Computed values

| crystal | space group | system | expt. | functional | result |
|---|---|---|---|---|---|
| HfNbCN | P4/mmm | (110) surface, 4.5 Å film | - | PBE | surface energy γ 1.52 J/m² |
| InAs(001) surface | #205 | 11.3 Å slab | bulk InAs (sphalerite, F-43m): band gap = 0.36 eV (at Γ) | HSE03 | computed energy band gap 0.72 eV |